Computed values

compound	system	theory	remark	result
α-quartz SiO<sub>2</sub>(0001) with 9.7 geminal silanols per nm² after substituting Cl for 6.3 OH per nm²	one impact of a neutral 25 eV Ar atom, θ<sub>i</sub> = 0°, aimed at a spot 0.1 Å from the highest-lying Si atom, trajectory line 1.97 Å from Cl lying 2.7 Å above the top and 1.32 Å from H lying 1.7 Å above the top, T = 0 K, depth counted down from the host's highest atom, negative above it	r²SCAN molecular dynamics	the total energy wasn't well conserved; one trajectory, not a mean	lattice kinetic energy of the slab at time 37.8 fs 2.38 eV; lattice kinetic energy of the slab at time 44.2 fs 2.73 eV; lattice kinetic energy of the slab at time 51.1 fs 7.21 eV; lattice kinetic energy of the slab at time 89.9 fs 12.08 eV; lattice kinetic energy of the slab at time 211.4 fs 8.46 eV; lattice kinetic energy of the slab at time 290.9 fs 7.15 eV
metal-ferroelectric-metal stack of (001)-oriented P4mm BaTiO<sub>3</sub> and Pt(001) electrodes at zero bias	17 cation planes thick, ending in BaO, fcc Pt strained to fit the film, abrupt single-domain model, with La in place of all the outermost cations at its top interface, polarized away from the top interface, reached by spontaneous reversal from the opposite polarity, planes counted from the interface that the polarization points away from	r²SCAN+rVV10	not checked against measurements	local density of states at the Fermi energy in cation plane 1 0.043 per eV per cation; local density of states at the Fermi energy in cation plane 2 0.013 per eV per cation; local density of states at the Fermi energy in cation plane 3 0.00037 per eV per cation; local density of states at the Fermi energy in cation plane 4 0.00070 per eV per cation; local density of states at the Fermi energy in cation plane 5 2.7e-05 per eV per cation; local density of states at the Fermi energy in cation plane 6 5.3e-05 per eV per cation